First-principles data

gas-phase reaction SnCl3(OtBu) → SnCl3(OH) + Me2C=CH2 by transition-state theory on ωB97M(2)//PBE0-D3(BJ) (remark: not checked against measurements) => log10 k∞ (s⁻¹) at 200 °C -9.4, log10 k∞ (s⁻¹) at 300 °C -5.2, log10 k∞ (s⁻¹) at 400 °C -2.3
the gas-phase reaction Ge(OtBu)4 → Ge(OH)(OtBu)3 + Me2C=CH2 by transition-state theory on ωB97M(2)//PBE0-D3(BJ) (remark: not checked against measurements) => log10 k∞ (s⁻¹) at 200 °C -11.2, log10 k∞ (s⁻¹) at 300 °C -6.7, log10 k∞ (s⁻¹) at 400 °C -3.6
gas-phase reaction GeH3(OEt) → GeH2 + EtOH by transition-state theory on r²SCAN-D4//PBE0-D3(BJ) (remark: not checked against measurements) => log10 k∞ (s⁻¹) at 200 °C -10.4, log10 k∞ (s⁻¹) at 300 °C -6.2, log10 k∞ (s⁻¹) at 400 °C -3.2
gas-phase reaction GeCl3(OEt) → GeCl3(OH) + C2H4 by transition-state theory on ωB97M-V//PBE0-D3(BJ) (remark: not checked against measurements) => log10 k∞ (s⁻¹) at 200 °C -13.4, log10 k∞ (s⁻¹) at 300 °C -8.6, log10 k∞ (s⁻¹) at 400 °C -5.2
the gas-phase reaction Hf(vinyl)Cl3 → HfHCl3 + C2H2 by transition-state theory on CCSD(T)//PBE0-D3(BJ) (remark: not checked against measurements; the saddle lies below the separated products) => log10 k∞ (s⁻¹) at 200 °C -6.4, log10 k∞ (s⁻¹) at 300 °C -3.0, log10 k∞ (s⁻¹) at 400 °C -0.5
gas-phase reaction Ti(NMe2)3(OEt) → Ti(NMe2)3(OH) + C2H4 by transition-state theory on ωB97M(2)//PBE0-D3(BJ) (remark: not checked against measurements) => log10 k∞ (s⁻¹) at 200 °C -17.0, log10 k∞ (s⁻¹) at 300 °C -11.6, log10 k∞ (s⁻¹) at 400 °C -7.9
gas-phase reaction SiH3(NMe2) → SiH2 + HNMe2 by transition-state theory on CCSD(T)//PBE0-D3(BJ) (remark: not checked against measurements) => log10 k∞ (s⁻¹) at 200 °C -17.4, log10 k∞ (s⁻¹) at 300 °C -12.0, log10 k∞ (s⁻¹) at 400 °C -8.2
the gas-phase reaction AlH2I → AlH + HI by transition-state theory on PBE0-D3(BJ)//ωB97M-V (remark: not checked against measurements; the saddle lies below the separated products) => log10 k∞ (s⁻¹) at 200 °C -13.4, log10 k∞ (s⁻¹) at 300 °C -8.3, log10 k∞ (s⁻¹) at 400 °C -4.7
gas-phase reaction InEt3 → InHEt2 + C2H4 by transition-state theory on CCSD(T)//PBE0-D3(BJ) (remark: not checked against measurements) => log10 k∞ (s⁻¹) at 200 °C -3.6, log10 k∞ (s⁻¹) at 300 °C -0.8, log10 k∞ (s⁻¹) at 400 °C 1.2
gas-phase reaction BiH2(SH) → BiH + H2S by transition-state theory on ωB97M(2)//PBE0-D3(BJ) (remark: not checked against measurements; the products need a change of spin) => log10 k∞ (s⁻¹) at 200 °C -0.7, log10 k∞ (s⁻¹) at 300 °C 1.8, log10 k∞ (s⁻¹) at 400 °C 3.5
gas-phase reaction Si(tBu)F3 → SiHF3 + Me2C=CH2 by transition-state theory on ωB97M(2)//PBE0-D3(BJ) (remark: not checked against measurements) => log10 k∞ (s⁻¹) at 200 °C -25.7, log10 k∞ (s⁻¹) at 300 °C -18.9, log10 k∞ (s⁻¹) at 400 °C -14.1
gas-phase reaction GeH3(NCO) → GeH2 + HNCO by transition-state theory on ωB97M(2)//PBE0-D3(BJ) (remark: not checked against measurements) => log10 k∞ (s⁻¹) at 200 °C -15.1, log10 k∞ (s⁻¹) at 300 °C -10.1, log10 k∞ (s⁻¹) at 400 °C -6.5
gas-phase reaction Si(NMe2)3(NiPr2) → SiH(NMe2)3 + iPrN=CMe2 by transition-state theory on CCSD(T)//PBE0-D3(BJ) (remark: not checked against measurements) => log10 k∞ (s⁻¹) at 200 °C -22.0, log10 k∞ (s⁻¹) at 300 °C -15.9, log10 k∞ (s⁻¹) at 400 °C -11.6
gas-phase reaction ZrCl3(NMe2) → ZrHCl3 + MeN=CH2 by transition-state theory on r²SCAN-D4//PBE0-D3(BJ) (remark: not checked against measurements; the saddle lies below the separated products) => log10 k∞ (s⁻¹) at 200 °C -8.2, log10 k∞ (s⁻¹) at 300 °C -4.0, log10 k∞ (s⁻¹) at 400 °C -1.4
gas-phase reaction SiH3(NCO) → SiH2 + HNCO by transition-state theory on ωB97M(2)//PBE0-D3(BJ) (remark: not checked against measurements) => log10 k∞ (s⁻¹) at 200 °C -23.9, log10 k∞ (s⁻¹) at 300 °C -17.3, log10 k∞ (s⁻¹) at 400 °C -12.6
the gas-phase reaction BCl2(NMe2) → BHCl2 + MeN=CH2 by transition-state theory on PBE0-D3(BJ) (remark: not checked against measurements) => log10 k∞ (s⁻¹) at 200 °C -16.4, log10 k∞ (s⁻¹) at 300 °C -11.2, log10 k∞ (s⁻¹) at 400 °C -7.5
gas-phase reaction SnH3(SMe) → SnH2 + MeSH by transition-state theory on CCSD(T)//PBE0-D3(BJ) (remark: not checked against measurements) => log10 k∞ (s⁻¹) at 200 °C -5.8, log10 k∞ (s⁻¹) at 300 °C -2.4, log10 k∞ (s⁻¹) at 400 °C 0.0
the gas-phase reaction Si3H8 → Si(SiH3)2 + H2 by transition-state theory on ωB97M-V//PBE0-D3(BJ) (remark: not checked against measurements; the saddle lies below the separated products) => log10 k∞ (s⁻¹) at 200 °C -8.4, log10 k∞ (s⁻¹) at 300 °C -4.5, log10 k∞ (s⁻¹) at 400 °C -1.8
gas-phase reaction Zn(NEt2)2 → Zn(NHEt)(NEt2) + C2H4 by transition-state theory on ωB97M-V//PBE0-D3(BJ) (remark: not checked against measurements) => log10 k∞ (s⁻¹) at 200 °C -15.8, log10 k∞ (s⁻¹) at 300 °C -10.6, log10 k∞ (s⁻¹) at 400 °C -6.9
gas-phase reaction ZnMeEt → ZnHMe + C2H4 by transition-state theory on ωB97M-V//PBE0-D3(BJ) (remark: not checked against measurements) => log10 k∞ (s⁻¹) at 200 °C -8.6, log10 k∞ (s⁻¹) at 300 °C -4.8, log10 k∞ (s⁻¹) at 400 °C -2.1
gas-phase reaction W(NEt2)6 → W(NHEt)(NEt2)5 + C2H4 by transition-state theory on r²SCAN-D4//PBE0-D3(BJ) (remark: not checked against measurements) => log10 k∞ (s⁻¹) at 200 °C -15.7, log10 k∞ (s⁻¹) at 300 °C -10.5, log10 k∞ (s⁻¹) at 400 °C -6.8
the gas-phase reaction Al(nPr)3 → AlH(nPr)2 + propene by transition-state theory on CCSD(T)//PBE0-D3(BJ) (remark: not checked against measurements) => log10 k∞ (s⁻¹) at 200 °C -0.1, log10 k∞ (s⁻¹) at 300 °C 2.3, log10 k∞ (s⁻¹) at 400 °C 4.0
gas-phase reaction PbEt2 → PbHEt + C2H4 by transition-state theory on r²SCAN-D4//PBE0-D3(BJ) (remark: not checked against measurements; the saddle lies below the separated products) => log10 k∞ (s⁻¹) at 200 °C 3.4, log10 k∞ (s⁻¹) at 300 °C 5.1, log10 k∞ (s⁻¹) at 400 °C 6.3
gas-phase reaction ZnH2 → Zn + H2 by transition-state theory on ωB97M-V//PBE0-D3(BJ) (remark: not checked against measurements; spin-contaminated) => log10 k∞ (s⁻¹) at 200 °C -23.0, log10 k∞ (s⁻¹) at 300 °C -16.4, log10 k∞ (s⁻¹) at 400 °C -11.8
gas-phase reaction SnMe3(NEtMe) → SnHMe3 + MeN=CHMe by transition-state theory on r²SCAN-D4//PBE0-D3(BJ) (remark: not checked against measurements) => log10 k∞ (s⁻¹) at 200 °C -11.5, log10 k∞ (s⁻¹) at 300 °C -7.2, log10 k∞ (s⁻¹) at 400 °C -4.1
gas-phase reaction Bi(OiPr)3 → BiH(OiPr)2 + Me2CO by transition-state theory on CCSD(T)//PBE0-D3(BJ) (remark: not checked against measurements) => log10 k∞ (s⁻¹) at 200 °C -3.5, log10 k∞ (s⁻¹) at 300 °C -0.4, log10 k∞ (s⁻¹) at 400 °C 1.7
gas-phase reaction ZrCp2(OiPr)2 → ZrCp2H(OiPr) + Me2CO by transition-state theory on ωB97M(2)//PBE0-D3(BJ) (remark: not checked against measurements) => log10 k∞ (s⁻¹) at 200 °C -9.6, log10 k∞ (s⁻¹) at 300 °C -5.6, log10 k∞ (s⁻¹) at 400 °C -2.8
the gas-phase reaction AsH2(NHMe) → AsH3 + HN=CH2 by transition-state theory on CCSD(T)//PBE0-D3(BJ) (remark: not checked against measurements) => log10 k∞ (s⁻¹) at 200 °C -16.2, log10 k∞ (s⁻¹) at 300 °C -11.1, log10 k∞ (s⁻¹) at 400 °C -7.5
the gas-phase reaction Cd(OEt)2 → Cd(OH)(OEt) + C2H4 by transition-state theory on CCSD(T)//PBE0-D3(BJ) (remark: not checked against measurements) => log10 k∞ (s⁻¹) at 200 °C -13.2, log10 k∞ (s⁻¹) at 300 °C -8.4, log10 k∞ (s⁻¹) at 400 °C -5.1
the gas-phase reaction Sr(OEt)2 → Sr(OH)(OEt) + C2H4 by transition-state theory on PBE0-D3(BJ) (remark: not checked against measurements) => log10 k∞ (s⁻¹) at 200 °C -14.6, log10 k∞ (s⁻¹) at 300 °C -9.8, log10 k∞ (s⁻¹) at 400 °C -6.4
the gas-phase reaction Ta(NtBu)H(NMe2)2 → Ta(NtBu)(NMe2) + HNMe2 by transition-state theory on CCSD(T)//PBE0-D3(BJ) (remark: not checked against measurements; the saddle lies below the separated products) => log10 k∞ (s⁻¹) at 200 °C -16.7, log10 k∞ (s⁻¹) at 300 °C -10.5, log10 k∞ (s⁻¹) at 400 °C -6.2
gas-phase reaction Sr(NMe2)2 → SrH(NMe2) + MeN=CH2 by transition-state theory on PBE0-D3(BJ) (remark: not checked against measurements; the saddle lies below the separated products) => log10 k∞ (s⁻¹) at 200 °C 0.1, log10 k∞ (s⁻¹) at 300 °C 3.5, log10 k∞ (s⁻¹) at 400 °C 5.6